formula	space group	system	method	E_f(V_O) at the surface [eV]
strontium manganate(VI)	P2₁/c	element: O	r²SCAN+U	0.63
CuLa₁₆Ni₇O₃₂	P-1	element: O, u: Ni 0	r²SCAN+U with 0 eV on Ni	3.36
Mg₂MoO₄	P4₁22	element: O	r²SCAN+U	4.42
La4MgFe2O12	R-3	element: O	r²SCAN+U	1.19
iron(III) molybdate	R-3c	element: O	r²SCAN+U	3.61
CoO₄V	Cmcm	element: O	r²SCAN+U	0.24
BiO₁₂Ta₃Zn₂	P-42₁m	element: O	r2SCAN	-0.77
BiInO₇Y₂	P-1	element: O	r2SCAN	0.86
Bi₃FeO₁₂Sr₂	C2/m	-	r2SCAN	0.17
O₇TaTiV	P2₁3	element: O	r2SCAN	3.52
LiMnO₁₀Sb₃	P4₂nm	element: O	r²SCAN+U	0.11
O₁₁P₂W₂	P2₁/c	element: O	r²SCAN+U	3.36
Ca₂Co₃O₈	P-1	element: O	r²SCAN+U	1.02
Ni₉O₁₄	P-1	-	r²SCAN+U	1.35
Sr8ScV3O16	P-1	element: O	r²SCAN+U	3.80
zeta-divanadium pentoxide	C2/m	element: O	r²SCAN+U	1.91